With PW91, we obtain for PdHgP4 in Pc a calculated smallest direct gap of 0.432 eV.